First-principles data

CuCo₄Hf₅ (P4/mmm, #123) by r2SCAN meta-GGA => magnetization 0.25 T, degree of spin polarisation at the Fermi energy 47 %
Zn₁₁RuZr (C2/m, #12) by r2SCAN meta-GGA => ħω_p (intraband, unscreened) 3.81 eV, lowest principal unscreened plasma frequency 3.44 eV, lowest bulk plasmon energy 13.71 eV, plasmonic figure of merit −ε′/ε″ at 633 nm 0.08, solar absorptance α_s (opaque) 39 %, fraction of daylight transmitted by a 10-nm-thick film 22 %
Sn₂NiCa (P2₁/m, #11) by r2SCAN meta-GGA => spectral reflectance R(λ) at 450 nm 43 %, spectral reflectance R(λ) at 550 nm 42 %, spectral reflectance R(λ) at 633 nm 46 %, spectral reflectance R(λ) at 650 nm 46 %
RaMn2F6 (P-31m) by HSE06 hybrid DFT => largest sphere-integrated Mn moment magnitude 4.28 μB
IrBa₃LiO₆ (C2/c, #15) by r2SCAN meta-GGA => electric field gradient (EFG) V_zz at lithium nuclei -0.142 ×10²¹ V/m², lithium electric field gradient (EFG) asymmetry parameter 0.83, magnitude of C_Q(Li) 0.138 MHz, highest pure quadrupole resonance frequency of lithium 0.076 MHz
SrPd3O4 (Pm-3n) by r2SCAN meta-GGA => elastic constant C11 274 GPa, elastic constant C12 123 GPa, elastic constant C44 68.2 GPa
AuTa2S4 (Imm2) by r2SCAN meta-GGA => ħω_p (intraband, unscreened) 2.50 eV, lowest principal unscreened plasma frequency 2.02 eV, lowest bulk plasmon energy 0.86 eV, threshold photon energy ħω_ib for interband absorption 1.62 eV, width of the transparent window on the high-energy side of the plasmon 0.76 eV, solar absorptance α_s (opaque) 71 %
ZrCaO₃ (Pbam, #55) by r2SCAN meta-GGA => elastic constant C11 283 GPa, elastic constant C12 112 GPa, elastic constant C13 75.0 GPa, elastic constant C22 314 GPa, elastic constant C23 103 GPa, elastic constant C33 294 GPa
SnEuI₄ (C2/m, #12) by r2SCAN+rVV10 => magnetic moment per atom 1.17 μB/atom
C₂₂H₁₇As (P2₁, #4) by r2SCAN+rVV10 => E_form 0.06 eV/atom
Na2TeF6 (P-31m) by r2SCAN meta-GGA => computed minimum direct band gap with spin-orbit coupling 4.33 eV
HoPdSn (P-62m) by r2SCAN meta-GGA => Ho 5d partial density of states at the Fermi level per eV per Ho atom 0.39, Pd 4d partial density of states at the Fermi level per eV per Pd atom 0.13, Sn 5s partial density of states at the Fermi level per eV per Sn atom 0.033, Sn 5p partial density of states at the Fermi level per eV per Sn atom 0.24
FeLa₄Sb₂Se₁₀ (Pbcm, #57) by r2SCAN+rVV10 => magnetic moment per atom 0.00 μB/atom
CaNiZn (Pnma) by r2SCAN meta-GGA => electric field gradient (EFG) V_zz at calcium nuclei 0.76 ×10²¹ V/m², calcium electric field gradient (EFG) asymmetry parameter 0.93, magnitude of C_Q(Ca) 0.747 MHz, highest pure quadrupole resonance frequency of calcium 0.145 MHz, electric field gradient (EFG) V_zz at nickel nuclei 1.70 ×10²¹ V/m², nickel electric field gradient (EFG) asymmetry parameter 0.60
SnZn₂AgSr (Imm2, #44) by r2SCAN meta-GGA => electric field gradient (EFG) V_zz at tin nuclei 9.53 ×10²¹ V/m², tin electric field gradient (EFG) asymmetry parameter 0.18
InMgKP₂ (C2/m, #12) by r2SCAN+rVV10 => electron effective mass m* 0.22 m0